With PBEsol + spin-orbit coupling + Landauer transport, we obtain for O at the Σ3 (112)[1-10] coherent twin boundary in bcc W (interstitial solute, areal density 8.13 nm⁻²) (remark: the same calculation in r2SCAN missed its lab check on pure metals' clean boundaries; may not be converged) an added area-specific resistance vs. the undoped boundary of 0.65 fΩ m², an AR of 1.84 fΩ m², a 1 − T̄ (T̄ = mean electron transmission probability) of 59.0 % and a Landauer G/A of 0.3205 ×10¹⁵ S/m².
With r²SCAN + Landauer transport, we obtain for Zn solute at the Σ19(331)[1-10] STGB in fcc Cu (substitutional at Cu site, 3.59 solute atoms/nm²) (remark: this method missed its lab check on pure metals' clean boundaries; may not be converged) an added area-specific resistance vs. the undoped boundary of 0.020 fΩ m², an AR of 0.275 fΩ m², a 1 − T̄ (T̄ = mean electron transmission probability) of 24.1 % and a Landauer G/A of 0.8777 ×10¹⁵ S/m².